Q: What does HSE06 give for 1T-lithium vanadium disulfide?
A: The calculated direct band gap is 1.51 eV.

Task: estimate the HSE06 result for NaO<sub>4</sub>RbSe (space group P6<sub>3</sub>, #173).
Answer: calculated direct band gap 5.83 eV and calculated E<sub>g</sub> (with SOC) 5.76 eV

When Ag2GeS4Zn (tetragonal, I-42m) is measured, the band gap is 2.5 eV.
Task: estimate the GW (G0W0@r2SCAN) result for kesterite Ag<sub>2</sub>GeS<sub>4</sub>Zn (space group I-4, #82).
Answer: calculated direct band gap 2.22 eV, quasiparticle residue at the top of the valence band 0.76, quasiparticle residue at the bottom of the conduction band 0.80, calculated E<sub>g</sub> (with SOC) 2.21 eV and calculated smallest direct gap including spin–orbit coupling (SOC) 2.21 eV

Q: What does r2SCAN+rVV10 give for C<sub>14</sub>H<sub>16</sub>BrNO<sub>4</sub> (space group P2<sub>1</sub>, #4)?
A: The calculated direct band gap is 2.74 eV.